First-principles data

monoclinic Ca3AuSb [P21/m] by r²SCAN+rVV10 → net spin moment with SOC 0.33 μB per formula unit